Computed values

At the r2SCAN level, InIr(BO₃)₂ (R3̄) shows a ρ_calc of 7.14 g/cm^3, an energy above the convex hull of competing phases of 67 meV/atom and an E_coh of 5.82 eV per atom.
According to r2SCAN, a (011̄5)-oriented Hf₈CN₄ surface (R3̄m) has a γ_surf of 2.44 J/m².